Simulation summary

amorphous InGaZnO4 of low density (5.53 g/cm³), Ga atom (bonded to 4 O; 2.80 Å from the defect) at interstitial H (charge +1; as a hydroxyl; nearest metals In at 2.6 Å, In at 2.6 Å, In at 2.7 Å, Ga at 2.8 Å and Ga at 2.8 Å) by r2SCAN (remark: such values missed their lab check; a learned potential made the glass; includes a lasting rearrangement of the glass) => ⁷¹Ga quadrupolar coupling constant C_Q -14.9 MHz, quadrupolar asymmetry 0.31
amorphous gallium-zinc oxide (2:1 Ga:Zn), Ga atom (bonded to 4 O; 3.81 Å from the defect) at an O vacancy (charge +2; the missing O was bonded to 3 Ga; nearest metals Ga at 2.0 Å, Ga at 2.2 Å, Ga at 2.4 Å, Zn at 3.1 Å and Ga at 3.1 Å) by r2SCAN (remark: such values missed their lab check; a learned potential made the glass) => ⁷¹Ga quadrupolar coupling constant C_Q -10.4 MHz, quadrupolar asymmetry 0.71
amorphous In-Ga-Zn-O (In:Ga:Zn = 4:2:3), Ga atom (bonded to 4 O; 3.58 Å from the defect) at interstitial H (charge -1; as H on metal; nearest metals In at 1.9 Å, In at 2.1 Å, In at 3.0 Å, Zn at 3.3 Å and Ga at 3.6 Å) by HSE06 on r2SCAN geometries (remark: such values missed their lab check; a learned potential made the glass; usually not the lowest form at this charge) => ⁷¹Ga quadrupolar coupling constant C_Q 23.4 MHz
amorphous In-Ga-Zn-O (In:Ga:Zn = 1:3:2), Ga atom (neighbours O at 1.83, 1.89 and 1.92 Å; H at 1.60 Å; nearest metal Zn at 2.81 Å; 1.6 Å from the defect) at an O vacancy holding two H (charge 0; as two H on metals; the missing O was bonded to 1 Ga and 3 Zn; nearest metals Ga at 1.8 Å, Zn at 2.0 Å, Zn at 2.2 Å, Zn at 2.2 Å and Ga at 3.0 Å) by r2SCAN (remark: such values missed their lab check; a learned potential made the glass) => ⁷¹Ga quadrupolar coupling constant C_Q -17.8 MHz, quadrupolar asymmetry 0.60
amorphous gallium-zinc oxide (5:1 Ga:Zn), Ga atom (bonded to 5 O at 1.87 to 2.09 Å), quenched structure 1, no defects by r2SCAN with semicore states (remark: such values missed their lab check; a learned potential made the glass) => ⁷¹Ga quadrupolar coupling constant C_Q -26.8 MHz
amorphous In-Ga-Zn-O (In:Ga:Zn = 1:2:1), Ga atom (bonded to 4 O; 3.11 Å from the defect) at interstitial H (charge -1; as H on metal; nearest metals Zn at 1.7 Å, In at 2.0 Å, In at 2.6 Å, Zn at 3.0 Å and Ga at 3.1 Å) by r2SCAN (remark: such values missed their lab check; a learned potential made the glass; usually not the lowest form at this charge) => ⁷¹Ga quadrupolar coupling constant C_Q 11.9 MHz, quadrupolar asymmetry 0.75
amorphous In-Ga-Zn-O (In:Ga:Zn = 1:3:6), Ga atom (bonded to 4 O at 1.84 to 1.89 Å), quenched structure 4, no defects by r2SCAN with semicore states (remark: such values missed their lab check; a learned potential made the glass) => ⁷¹Ga quadrupolar coupling constant C_Q -8.3 MHz
amorphous indium-gallium oxide (1:1 In:Ga), Ga atom (bonded to 4 O; 3.75 Å from the defect) at interstitial H (charge +1; as a hydroxyl; nearest metals Ga at 2.4 Å, In at 2.6 Å, In at 2.6 Å, In at 2.9 Å and In at 3.2 Å) by HSE06 on r2SCAN geometries (remark: such values missed their lab check; a learned potential made the glass) => ⁷¹Ga quadrupolar coupling constant C_Q 18.7 MHz